Calculated properties

Within revPBE0, Hf₂Pt₂GaSb in I4̄2d, #122 is found to have a volume of 20.6 Å³ per atom. TiMo2Si2C5 in R3m (-2% biaxial strain in the (0001) plane) was studied in DFT-PBEsol, where its volume equals 11.4 Å³ per atom. ScPtNiSn in F4̄3m, #216 was studied in DFT-PBEsol, where its volume equals 16.2 Å³ per atom. Nb2WRuC4 in P3m1 was studied in DFT-r2SCAN, where its volume equals 10.8 Å³ per atom. Within DFT (LDA), InAlAsSb in P222₁, #17 is found to have a volume of 27.8 Å³ per atom. Within MACE-MPA-0+D3(BJ) (machine-learned potential), Te₂P₂Se in R3̄m, #166 is found to have a volume of 23.2 Å³ per atom. Within rVV10, NOCl (nitrosyl chloride) in P2₁/c, #14 is found to have a volume of 19.2 Å³ per atom. HfP₂ (hafnium diphosphide) in P4/nmm, #129 was studied in OFR2, where its volume equals 16.2 Å³ per atom.